## germanium-doped cubic BN (space group F-43m), 6.25% N-site substitution, 5.3×10²¹ cm⁻³, periodic dopant array, charge state q = 0, cell fixed to the undoped r2SCAN lattice, local symmetry -43m, no SOC
HSE06 on r2SCAN geometries results
remark: not checked against measurements
calculated bandgap of the undoped material: 5.787 eV

## solid Ti(C4H12AsClN2)(NMe2)Cl3 (C4H12AsClN2 has SMILES CN(C)[As](Cl)N(C)C), molecular crystal, space group P21/c, 4 formula units per primitive cell
rev-vdW-DF2 results
Γ-point frequency of the lowest optical branch: 19 cm⁻¹

## 4H-SiC (P6$_{3}$mc, #186), $\mathrm{Sc_{Si}}$-$\mathrm{O_{i}}$, 4H polytype, charge +1, spin 1, on the quasi-cubic site of Si, about C1 symmetry, nucleus: Si with 4 C at 1.83 to 1.88 Å, 1.83 Å from the atom with the most spin, mean of 2 alike
r2SCAN on HSE06 geometries results
remark: the ground state is unsure
Voronoi atomic spin population ρ: 0.003 electrons

## intermediate of the AlCl₂(H₂O)-AsH₂ + HF reaction (AlAs cluster model, Al–As cleavage, in water), 3 further explicit waters, etchant at 1 mol/L, direct path with no adduct; at this point: with the bond whole and no new group other than water on the metal
ωB97M-V/SMD//B3LYP-D4 results
Wiberg bond index of the Al–As bond to the leaving group: 0.45
IAO charge on the central Al atom: 1.10 e
q$_{IAO}$(leaving As): 0.29 e

## A-La$_{2}$O$_{3}$, $\mathrm{Sb_{La}}$ defect, net magnetization 1 μB (q = -1), 0 μB (q = -2), metastable geometry for q = -2
DD-r2SCAN + one-dimensional multiphonon theory with HSE06 coupling results
remark: one charge is never the lowest (negative U); such values missed their lab check badly, and real capture can be far faster
direct multiphonon electron capture cross-section at 300 K, charge state -1: 2.1e-17 cm²

## amorphous InGaZnO_x (In/Ga/Zn molar ratio 1/1/2), O atom (neighbours Ga at 1.90 Å (which has 4 O), Zn at 1.94 Å (4 O), Ga at 2.06 Å (5 O), In at 2.41 Å (5 O)), pristine, quenched model 8, 1 eV broadening, energies calibrated against the measured ZnO peak
r2SCAN with a full core hole results
remark: not checked against measurements; a learned potential made the glass
X-ray absorption cross-section σ at O K-edge peak 1 of 3: 1.26 Mb
σ$_{abs}$ at O K-edge peak 2 of 3: 0.86 Mb
photoabsorption cross-section σ at the 3rd of 3 O K-edge peaks: 0.34 Mb

## parallel bilayer of H-WTe2 on GaS in AbbA BcB stacking, atomic planes listed from the bottom, A/B/C for anions, layers strained to share one in-plane unit cell
rev-vdW-DF2 results
remark: not checked against measurements
E$_{VBM}$ − E$_{vac}$ (top side): -4.946 eV
CB edge position vs. top vacuum level: -3.948 eV

## amorphous HfO2 with 6.7 OH per nm², surface Hf atom (bonded to 6 O, and to N of the adsorbate; 1.5 Å below the adsorbate-free surface's top heavy atom) beside reacted Al(NMe2)3 (turned into C6H19AlN3 (with H from the slab, on Hf and O)), coverage 0.84 per nm²
PBEsol ΔSCF on r2SCAN+rVV10 geometries results
remark: its lab check passed, but had no case like this; one small patch, and a learned potential made the glass; its calibration, in a metal, may not carry over; other products may be lower; less sure for a transition metal in a compound
Hf 4f7/2 BE (vs. E$_{vac}$ of the adsorbate-free surface, one-point calibration to experiment): 20.71 eV

## amorphous Ga-Zn oxide (Ga:Zn = 1:2), O atom (bonded to 1 Ga and 3 Zn; 2.95 Å from the defect) at an O vacancy (charge +2; the missing O was bonded to 1 Ga and 3 Zn; nearest metals Zn at 2.3 Å, Zn at 2.8 Å, Zn at 3.3 Å, Zn at 3.3 Å and Zn at 3.6 Å)
r²SCAN results
remark: such values missed their lab check; a learned potential made the glass; includes a lasting rearrangement of the glass
electric quadrupole coupling constant C_Q of the O-17 nucleus: -1.79 MHz
asymmetry parameter η of the electric field gradient tensor: 0.59

## Si(100)-(2×1), with one H on each dimer atom, etch step (*Si)2(*SiH)Si• + NF3(g) → (*Si)2(*SiH)SiF + NF2(g) (the dangling bond taking F from NF3), 1.18 nm² cell
r2SCAN+rVV10 results
remark: its k-points omit Γ, so the gap may be too wide
energy of the highest occupied state of the initial slab, referenced to vacuum: -5.11 eV
E$_{LUMO}$ (slab, before reaction, vs. vacuum): -3.98 eV
top of the slab's occupied states relative to vacuum at the end of the step, with any evolved gas removed: -5.44 eV

## CH$_{2}$CO/Ir(100) adsorption system
detailed balance with unit sticking on RPBE//rev-vdW-DF2 results
remark: the same calculation in rev-vdW-DF2 missed its lab check on binding energies
log10 of the desorption rate constant in s⁻¹ at 200 °C: 4.9
log10 of the desorption rate constant in s⁻¹ at 300 °C: 7.2
log10 of the desorption rate constant in s⁻¹ at 400 °C: 8.8

## C (Fd-3m), interstitial Li at the 90° Shockley partial, Burgers vector 1/6⟨112⟩, line along ⟨110⟩, glide plane (111), core structure: glide set, with the double-period reconstruction, one defect per 10.1 Å of line
HSE06 on r2SCAN geometries results
remark: the same calculation in r2SCAN missed its lab check in Si
segregation energy to the dislocation with E$_{F}$ at VBM + 0.01 eV, sign chosen so that positive means attraction: 2.40 eV
segregation energy to the dislocation with E$_{F}$ at VBM + 4.81 eV, sign chosen so that positive means attraction: 4.84 eV

## net deposition reaction Ni(CH$_{2}$CHCH$_{2}$)$_{2}$ (g) + 4 SiH$_{4}$ (g) -> NiSi$_{2}$ (s) + 2 SiH$_{3}$CH$_{2}$CHCH$_{2}$ (g) + 5 H$_{2}$ (g)
optB88-vdW//rev-vdW-DF2 results
remark: this method missed its lab check, putting depositions too far uphill
electronic energy of reaction: -2.37 eV
ΔG at 200 °C with each gas at 1 bar: -3.54 eV
ΔG at 300 °C with each gas at 1 bar: -3.77 eV
ΔG at 400 °C with each gas at 1 bar: -4.01 eV

## amorphous In-Ga-Zn oxide (In:Ga:Zn = 1:3:2), O atom (neighbours Ga at 1.85 Å (which has 4 O), Zn at 1.90 Å (4 O), Zn at 1.91 Å (4 O)), defect-free, quenched sample 6, 1 eV broadening, energy scale calibrated to ZnO's measured peak
r2SCAN with half a core hole results
remark: such values missed their lab check; a learned potential made the glass
onset energy of the oxygen K-edge NEXAFS spectrum at the 0.25 Mb level: 532.44 eV
centroid energy of the O K-edge absorption spectrum between 528 and 548 eV: 539.08 eV
O K-edge XANES peak energy (peak 1 of 5): 535.9 eV
O K-edge absorption peak energy (2nd of 5 peaks): 538.1 eV
hν at O K-edge XAS peak 3 of 5: 542.7 eV
E$_{peak}$ (O K-edge XAS, peak 4 of 5): 545.2 eV

## zinc-blende GaAs (F$\bar{4}$3m, #216), $\mathrm{N_{As}}$-$\mathrm{Si_{Ga}}$, minimum-energy configuration at every charge state
HSE results
hydrostatic strain-induced shift in formation energy for charge state q = -1 at ΔV/V = -1.5%, with E$_{F}$ at the valence band maximum: -180 meV
hydrostatic strain-induced shift in formation energy for charge state q = -1 at ΔV/V = +1.5%, with E$_{F}$ at the valence band maximum: 166 meV
formation energy relative to the unstrained crystal at -2% biaxial strain in the (001) plane, most stable orientation, defect charge -1, Fermi energy at the valence band edge: -490 meV
change in defect formation energy at -1% strain under uniaxial stress along [110] for charge state -1, most favorable orientation, Fermi level at the VBM: -192 meV
change in defect formation energy at +1% strain under uniaxial stress along [110] for charge state -1, most favorable orientation, Fermi level at the VBM: -63 meV

## isolated Al adatom on Al(111) with 0.25 ML of W substituted into the surface layer
GGA-PBEsol results
remark: the same calculation in r2SCAN+rVV10 missed its lab check on metal adatoms; the added element's arrangement is assumed
adsorption energy relative to the free atom (negative = bound): -3.163 eV

## amorphous InGaZnO_x (In/Ga/Zn molar ratio 3/1/1), In atom (bonded to 6 O; 2.68 Å from the defect) at an O vacancy holding two H (charge +2; as one H on metal and a hydroxyl; the missing O was bonded to 4 In; nearest metals In at 2.1 Å, In at 2.5 Å, In at 2.6 Å, In at 3.1 Å and In at 3.7 Å)
HSE06 on r2SCAN geometries results
remark: such values missed their lab check, which had only other elements; a learned potential made the glass
¹¹⁵In quadrupolar coupling constant C_Q: 177 MHz

## oxygen vacancy near the a-SiO$_{2}$/β-Ga$_{2}$O$_{3}$($\bar{2}$01) interface, 5.1 Å into the amorphous SiO2 from interface 1, total charge 0, reaction: Si-Si + a free H atom → Si• + H-Si, or a bridge of H
r²SCAN results
remark: one path at one site in one model; the start is hardly a minimum; not checked against measurements
E$_{IS}$ relative to neutral site + free H atom: 0.02 eV

## clean AlN(000-1)-2×2 with Al adatoms, reaction N2H4(g) → N2H3* + H* (dissociative adsorption; N2H3 goes to the Al adatom and H to the N rest atom) at an adatom and the nearest rest atom (bare Al and bare N), 1.00 nm² cell
ωB97M-V//r2SCAN+rVV10 results
remark: not checked against measurements
adsorption energy before reaction, E(adsorbed) − E(separated): -2.25 eV
ΔE$_{rxn}$ from the separated reactants to the product: -3.24 eV

## PtSSe (Se-Pt-S from the bottom) on PtSe$_{2}$ bilayer as its top layer slides from the AbC AcB into the AbC BaC stacking, atomic planes listed from the bottom, A/B/C for anions, layers strained to share one in-plane unit cell
rev-vdW-DF2 results
remark: not checked against measurements; sensitive to the choice of valence shells
E$_{b}$ (AbC BaC stacking): 21.31 meV/Å²
E$_{b}$ for sliding out of AbC BaC stacking: 28.76 meV per unit cell
E$_{b}$ per area for sliding from AbC BaC stacking order: 2.467 meV/Å²
E$_{b}$ for sliding out of AbC AcB stacking: 26.50 meV per unit cell
τ$_{max}$ for interlayer sliding out of AbC BaC stacking: 589 MPa

## reaction Ta(CH3O)N* + H* → TaN* + CH3OH* on N-terminated ε-TaN(10-11)
RPBE//rev-vdW-DF2 results
remark: a much lower path may exist
activation barrier with respect to the separately adsorbed reactants: 3.15 eV

## Y$_{2}$O$_{3}$ (amorphous), one H2 molecule, min.-energy site, 1 cell, d(center–nearest atom) = 1.78 Å in pristine glass, min. contact d(H···O) = 1.99 Å
r2SCAN+rVV10 results
remark: not checked against measurements; a learned potential made the glass; bonds of the glass change; for the intact gas, which may also react with the glass; counted from a lower form of the glass
incorporation energy relative to the isolated gas species (negative if bound): 0.01 eV
zero-point energy correction to the solution energy: 0.16 eV

## RuAl (Pm$\bar{3}$m, #221), chemical (antisite) disorder, LRO parameter S = 0.00 (S = 1 ordered, S = 0 random), ferromagnetic starting moments, static lattice, direction-averaged
r2SCAN + Kubo-Greenwood on PBEsol geometries results
remark: not checked against measurements; a cell changed shape, which a film might not allow; it may no longer have this structure; this functional tends to overestimate metals' moments; relaxed without spin
ρ$_{0}$↑ (↑ = spin parallel to the starting moments): 380 micro-ohm cm
single-spin-channel residual resistivity ρ$_{0}$ (spin antiparallel to the initial magnetisation): 390 micro-ohm cm

## an extra Sc atom in organosilicate glass (SiCOH) with two methyl groups to three Si, charge +1, mean over cells
HSE06 on r2SCAN geometries results
remark: not checked against measurements; the glass is a bond-switching model; charge or spin leaves the guest in some cells; an electronic state is unsure; a saddle is unconfirmed; a lower path may be missing
overall barrier to travel 10 Å from the most stable position: 4.17 eV

## Hf atom dissolved interstitially in amorphous Ti$_{47}$N$_{33}$O$_{20}$, initially placed in the largest voids and relaxed, averaged over sites
RPBE on r2SCAN geometries results
remark: not checked against measurements; a learned potential made the glass
solution energy referenced to bulk Hf: -0.24 eV

## 2D NbOI$_{2}$ (monolayer, NbOI$_{2}$ prototype), under -1% biaxial strain, relaxed from a polar initial structure
HSE06 on r2SCAN+rVV10 geometries results
remark: not checked against measurements
Γ-point valence band edge referenced to the upper vacuum level: -5.836 eV
CB edge position (Y point) vs. top vacuum level: -4.238 eV

## one Rh adatom at the triangular-microfaceted B step of the Au(111) surface
r2SCAN+rVV10 results
remark: this method missed its lab check on metal adatoms; probably depends on the cell's size; functionals disagree on its spin; one such structure, met by chance
free-atom-referenced adsorption energy once the atom has entered or restructured the surface: -4.463 eV

## bare Ta(110) surface, reaction GeH4 → GeH3* + H* (dissociative adsorption), 1.23 nm² simulation cell
r2SCAN+rVV10 results
remark: this method missed its lab check on barriers; no saddle was found
E$_{a}$ (relative to the path's starting point): 0.00 eV

## (101)-oriented α-cristobalite SiO$_{2}$ with a single-silanol surface concentration of 4.9 × 10¹⁴ cm⁻², N atom (in a molecule with no bond to the surface; bonded to 2 C and Mo; accepting an H bond from O; one of 2 alike) of intact adsorbed Mo(NtBu)2(NMe2)2, coverage 0.61 × 10¹⁴ cm⁻²
HSE06 ΔSCF on r2SCAN+rVV10 geometries results
remark: its lab check passed, but had no case like this
N 1s BE (vs. E$_{vac}$ of the adsorbate-free surface, one-point calibration to experiment): 403.98 eV

## otherwise bare AlSb(110), reaction AsH3(g) + CH3* → AsH2* + CH4(g) (exchange with a surface group; the molecule's H atom bonds to the surface group's C atom, and the rest of the molecule stays on the surface) at a surface Al atom, H on an adjacent Sb, 1.61 nm² surface cell
r2SCAN+rVV10 results
remark: not checked against measurements
activation barrier relative to the adsorbed state: 0.99 eV
apparent activation energy (TS relative to the separated reactants): 0.11 eV
barrier for the back reaction of the adsorbed products: 1.12 eV

## entrance-channel complex of the protolysis IrF₆(g) + (CH₃)₂NNH₂(g) → Ir(CH₃N(CH₃)NH)F₅(g) + HF(g), spin multiplicity 4
PBE0-D3(BJ)//ωB97X-D3(BJ) results
remark: not checked against measurements; strong spin-orbit coupling is left out
enthalpy minus the summed enthalpies of the isolated reactants, all at 298 K: -212.9 kJ/mol

## the reaction Ru(cymene)(tmm)* → Ru(cyclo[C(C(CH3)2)CHCHC(CH3)CHCH])(tmm)* + H* on Ru(0001) precovered with 10.1 H per nm², 1.59 nm² cell, cymene: p-cymene, tmm: trimethylenemethane
r2SCAN+rVV10//rev-vdW-DF2 results
remark: the same calculation in rev-vdW-DF2 missed its lab check on clean surfaces' barriers; the search may have missed a lower arrangement of the layer
energy barrier for the surface reaction from the adsorbed initial state: 0.16 eV
ΔE$_{TS}$ relative to the clean surface (gas-phase reference for both): 0.46 eV